With LAK on r2SCAN geometries, we obtain for an O atom (bonded to 3 In and 1 Ga at 1.85 to 2.57 Å) in amorphous In-Ga-O with In:Ga = 3:1 (pristine, quenched model 4) (remark: such values missed their lab check; a learned potential made the glass) an electric quadrupole coupling constant C_Q of the O-17 nucleus of 2.23 MHz.
Calculations on W_Ta at the (112) CTB in cubic elemental tantalum [Im-3m] (after a lateral shift from the ideal structure) with RPBE on r2SCAN geometries (remark: not checked against measurements) yield a ΔE_seg (site adjacent to the fault plane, nearest position, negative = segregation favored) of 0.191 eV and an E_seg at the most stable site near the fault, negative for binding of 0.021 eV.
With LDA on r2SCAN+rVV10 geometries, we obtain for a shorted capacitor of polar (Pca21) Hf0.5Zr0.5O2 (001) between Ta-ended TaN(111) electrodes (6 cation planes thick, ordered alloy, rock-salt TaN strained to fit the film, abrupt single-domain model, polarization counted from cubic fluorite) (remark: not checked against measurements; the film is so thin that its interfaces distort its middle; an electrode reconstructed) an out-of-plane internal field E_int in the film (positive if parallel to the polarization) of 4.2 MV/cm.
With harmonic transition-state theory on rev-vdW-DF2, we obtain for the reaction Co(CH3NC(CH3)NCH2)* → Co* + CH3NC(CH3)NCH2* on Co/Si-terminated CoSi(100) precovered with 6.8 SiCl per nm² (cell cross-section 1.17 nm^2) (remark: this method missed its lab check on clean surfaces' barriers; the layer rearranges into a higher form than its reference, and a lower one may exist; an adsorbed state may be short-lived; the layer has a lower arrangement that the search missed; the saddle has no imaginary mode on a rigid slab; the layer rearranges into a lower form than its reference) a log10 kb (s⁻¹ per site, unit coverages) at 300 °C of 7.1.
With r2SCAN+rVV10, we obtain for Y/Ti co-doped ZrO2 (6.25/3.12 cat.%, antipolar o-phase, Pbca) with 1.56% of its O sites vacant for charge balance (0 GPa, Zr29Y2TiO63 quasirandom supercell, single configuration) an O effective coordination number of 3.4 and a mean interatomic distance from O to its bonded neighbors of 2.140 Å.
Calculations on gas-phase abstraction from SiH2I2 by CH3 to form SiHI2 and CH4 with ωB97X-D3(BJ) yield an entropy change of the reaction at 298 K and 1 bar of 0.1 J/(mol K) and a vibrational zero-point term in ΔrH of 15.6 kJ mol⁻¹.
With rev-vdW-DF2, we obtain for S substituting for one Ti atom at a depth of 1.0 Å in Si-terminated C54 TiSi2(111) (c > b > a cell setting, S does not stay on the site when relaxed) (remark: this method missed its lab check on pure metals; the clean surface is partly reconstructed; metastable, as the impurity lies lower away from the site) a substitution energy of S for Ti (S referenced to gas-phase H2S minus H2, Ti to solid Ti) of 1.31 eV and an E_segr from a like site at 4.7 Å depth to this site (negative if exothermic) of -2.31 eV.
Calculations on interstitial H in amorphous In-Ga-Zn oxide (In:Ga:Zn = 5:1:6) with DD-PBE0 (remark: a learned potential made the glass; not checked against measurements; some of its traps are shallow in r2SCAN, and may ionise in a larger cell) yield a standard deviation over samples of the +1/-1 transition level, between each charge's most stable site of 0.12 eV.
With r2SCAN, we obtain for polar orthorhombic ZrO2 (space group Pca2_1) with 9.38% of the cations replaced by Sc and 9.38% by V (zero stress, single Zr26Sc3V3O64 SQS, single domain, axis 1 ∥ long axis, axis 3 ∥ P (fluorite reference)) (remark: not checked against measurements; functionals disagree widely) a piezoelectric coefficient d33 of -1.2 pm/V and a d33,f with in-plane substrate clamping, along c of -2.02 pm/V.
Calculations on P on O's site in alpha-Ga2O3 [R-3c] (charge -1, no free-carrier scattering, 1e20 defects/cm³, averaged over directions) with r2SCAN + T-matrix and Boltzmann transport (remark: this method missed its lab check on dopants that give free carriers) yield a lattice thermal conductivity at 300 K with defect scattering from the mass difference only of 16.3 W m⁻¹ K⁻¹.
Calculations on H hopping between interstitial positions in cubic platinum [Fm-3m] (excl. tunneling effects) with PBEsol + harmonic transition-state theory on rescaled r2SCAN geometries and vibrations (remark: the same calculation in r2SCAN missed its lab check on activation energies; run without spin, though r2SCAN would give the crystal moments; rough, as the barrier is comparable to kT) yield a common logarithm of the diffusion constant in m² s⁻¹ at 100 °C of -8.7, a common logarithm of the diffusion constant in m² s⁻¹ at 400 °C of -8.0, a common logarithm of the diffusion constant in m² s⁻¹ at 800 °C of -7.6, an effective activation energy of diffusivity, −kB d(ln D)/d(1/T), at 400 °C of 0.12 eV and a log₁₀[D₀/(m² s⁻¹)] at 400 °C of -7.1.
With TASK on r2SCAN geometries, we obtain for β-Ga2O3:F (C2/m) with [F] = 1.6×10²¹ cm⁻³ (2.78% of the O sites) (r2SCAN cell dimensions of the dopant-free crystal, periodic neutral dopants, site 3-fold coordinated by Ga (1 of these tetrahedral), local point group m, spin-orbit effects excluded) (remark: not checked against measurements; another form is close in energy, and other methods may prefer it) an EF − E_CBM of 1.269 eV.
Calculations on the aqueous oxidation of the Ge-Sn bond of GeH3-SnH3 (a cluster model of GeSn) by HO2⁻ (3 further explicit waters, etchant at 1 mol/L, an alternative to the lowest path found, multistep oxidation) with LC-ωPBE-D3(BJ)/SMD//B3LYP-D4 (remark: this method missed its lab check) yield a Gibbs free energy barrier at 25 °C (largest rise from the reactants or any preceding minimum) of 141.9 kJ mol⁻¹.
Calculations on the etch step *Hf + *OH + HF(g) + NH3(g) → *Hf-F + H2O(g) + NH3(g) (HF turning OH into H2O, with NH3 as the proton's relay) on aminated monoclinic HfO2(001) surface carrying 3.8 μ-NH2 and 3.8 μ-OH groups per nm² (1.06 nm^2 surface supercell) with r2SCAN+rVV10 (remark: the surface is metastable, as it has a lower form) yield a q_Bader(O, reacting atom) at the TS of -1.32 e, a q_Bader(F, reacting atom) at the TS of -0.79 e and a q_Bader(N, reacting atom) at the TS of -1.14 e.
With B2GP-PLYP-D3(BJ)//ωB97X-D3(BJ), we obtain for the gas-phase dissociative electron attachment e⁻ + CoCl(tmeda) → Co(tmeda) + Cl⁻ (tmeda: tetramethylethylenediamine) (remark: not checked against measurements; a ground state's spin is unsure; an electronic state is unsure) a thermodynamic threshold energy at 0 K of 2.09 eV.
Calculations on single Ta atom on freestanding monolayer 1H-WSe2 with a V_W defect (relaxed adsorption geometry, approach from above, periodic sheet of 80 atoms) with HSE06+rVV10 on r2SCAN+rVV10 geometries (remark: the spin state depends on the k-mesh) yield a HOMO level, with the atom-side vacuum level as zero of -5.55 eV and an ε_LUMO relative to E_vac on the atom's side of -5.27 eV.
With ωB97M-V/SMD//B3LYP-D4, we obtain for the aqueous cleavage of the Ge-Sn bond of GeH2(OH)-SnH3 (a cluster model of GeSn) by HF2⁻ (3 further explicit waters, etchant at 1 mol/L, direct path with no adduct) (remark: this method missed its lab check; no saddle was found, so a constrained structure stands in for it) a Gibbs free energy of the first transition state (Ge-F bond formation and Ge-Sn bond cleavage) relative to the separated reactants at 25 °C of 99.5 kJ mol⁻¹.
Calculations on a single Ir adatom at a close-packed step of fcc Co(100) with transition-state theory on RPBE (remark: the same calculation in r2SCAN+rVV10 missed its lab check on barriers; the adatom is metastable, as it's lower once it enters or rearranges the surface; the prefactor is assumed, and may be tenfold off) yield a Γex per path for step descent at 25 °C of 0.13 s⁻¹, a Γex per path for step descent at 100 °C of 59 s⁻¹, a Γex per path for step descent at 250 °C of 64000 s⁻¹ and a Γex per path for step descent at 400 °C of 3.1e+06 s⁻¹.
With optB88-vdW//rev-vdW-DF2, we obtain for the reaction H2O* + I* → HI* + OH* on the Ni(111) surface (remark: not checked against measurements) a reaction energy at infinite separation of the adsorbed species of 1.51 eV.
With HSE06-D3(BJ)//r2SCAN+rVV10, we obtain for the reaction PCl3 → PCl2* + Cl* (opening one of the surface's Si-Si bonds) on Si(100)-(2×1):Cl with one Cl per dimer atom (simulation cell cross-section 1.18 nm²) (remark: not checked against measurements) a reaction energy with the products still adsorbed, referenced to the separated reactants of 0.96 eV.
Calculations on Al in place of Hf at the 180° domain wall on (010) in polar orthorhombic (Pca21) Hf0.5Zr0.5O2 (with the tetragonal pattern reversed and the polar layers in register, which is locally Pbca, cations ordered in planes that alternate along c, charge -1, defect at (0, 0, 0) of the non-polar parent's cell, one defect per 53 Å² of wall) with r2SCAN+rVV10 (remark: not checked against measurements; uncorrected for its images' field, which can attract the wall) yield a defect binding energy at the domain wall, where positive values favour binding of 0.015 eV and a defect energy offset between the two domains, magnitude of 0.003 eV.
Calculations on wurtzite AlN with C on 4.17% of the anion sites and O on 4.17% of the anion sites (stress-free, Al48C2N44O2 cell, single domain) with r2SCAN+rVV10 (remark: not checked against measurements) yield an e33 of 1.59 C/m2, an e31 of -0.60 C/m2, an e15 of -0.30 C/m2 and a clamped-film piezoelectric coefficient e31,f of -1.07 C/m2.
Calculations on the reaction B-N + HF → B-F + H-N of one molecule with one B-N bond in amorphous SiBCN with 8% H (modelled as Si28B24N54C8H10) (at the bond with the lowest transition state found) with rev-vdW-DF2 on r2SCAN+rVV10 geometries (remark: barely checked against measurements; the glass is a bond-switching model; this glass's gap and easiest reactions may be those of defects; probably about 0.2 eV too low, to judge by coupled cluster on molecules; the molecule may have easier ways to react; the attacked bond doesn't fully break) yield an energy barrier relative to the most stable pre-reaction complex at the bond of 0.18 eV.
Calculations on CHCHCHCHCH* → CHCHCHCH* + CH* on the Si-terminated (10-11) surface of hexagonal MoSi2 with harmonic transition-state theory on optB88-vdW//rev-vdW-DF2 (remark: the same calculation in rev-vdW-DF2 missed its lab check on barriers) yield a log10 of the forward rate constant in s⁻¹ at 200 °C of 1.0, a log10 of the forward rate constant in s⁻¹ at 300 °C of 3.1, a log10 of the forward rate constant in s⁻¹ at 400 °C of 4.5 and a log10 kb (s⁻¹ per site, unit coverages) at 300 °C of 3.6.